When tetragonal CuZnHgBTe₄ (No. 82) is calculated with r2SCAN, the reciprocal of the direction-averaged inverse hole effective mass is 0.169 m_e.
We ran r2SCAN on orthorhombic Al₄Si₂SeS (No. 39) and found that its reciprocal of the direction-averaged inverse hole effective mass is 0.396 m_e and its ΔE relative to the I-4 configuration is 33.30 meV atom⁻¹.
When rhombohedral In₂Al₅P₆As (No. 160) ((11-20) plane strained biaxially by +1.5%, remaining dimensions unchanged) is calculated with PBEsol, the reciprocal of the direction-averaged inverse hole effective mass is 0.307 m_e, the strain energy per atom is 5.595 meV atom⁻¹ and the direction-averaged in-plane stress σ_ip (positive for tension) is 2.651 GPa.
When triclinic CF₅NS₂ (No. 2) (ε_biax = +2% in the (100) plane) is calculated with r2SCAN+D3(BJ) (remark: doubtful), the reciprocal of the direction-averaged inverse hole effective mass is 5.717 m_e.